Calculated properties

Formula & Symmetry & System & Functional & Remark & Result \\
\hline
OsAl & Pm3̄m & - & PBEsol + Boltzmann transport with electron-phonon scattering & the same calculation in r2SCAN missed its lab check & resistivity due to electron-phonon scattering at 295 K 6.19 μΩ·cm; electron mean free path λ at 295 K, from the ρλ product and the phonon-limited resistivity 8.91 nm \\
reaction Ni(iPr-amd)2* → Ni(CH3CH(CH3)NC(CH2)NCH(CH3)CH3)(iPr-amd)* + H* on Ni/Si-terminated NiSi(111) & - & iPr-amd: N,N'-diisopropylacetamidinate & optB88-vdW//rev-vdW-DF2 & the same calculation in rev-vdW-DF2 missed its lab check & forward barrier Ea,fwd, referenced to the adsorbed reactant 1.21 eV; ETS relative to the gas-phase reactant -2.59 eV \\
gas-phase reaction Sn(NMe2)2(OiPr)2 → Sn(NMe2)(OiPr)2 + NMe2 & - & - & a collision-limit estimate on ωB97M-V//PBE0-D3(BJ) & not checked against measurements; unsure, as CCSD(T) disagrees & log10 of the upper limit to the high-pressure-limit rate constant (s⁻¹) at 200 °C -6.0; log10 of the upper limit to the high-pressure-limit rate constant (s⁻¹) at 300 °C -1.3; log10 of the upper limit to the high-pressure-limit rate constant (s⁻¹) at 400 °C 2.0 \\
gas-phase dissociative ionization e⁻ + Si(SiMe3)Cl3 → Si(SiMe3)Cl2⁺ + Cl + 2 e⁻ & - & - & r²SCAN-D4//ωB97X-D3(BJ) & not checked against measurements & thermochemical reaction threshold ΔE(0 K) 11.34 eV \\